First-principles data

orthorhombic TiCuAl [Cmcm] | GGA-PBE | G-modulus 80.4 GPa | elastic modulus (E) 198 GPa
rhombohedral NpCo2 [R3m] | r²SCAN | G-modulus 41 GPa | elastic modulus (E) 109 GPa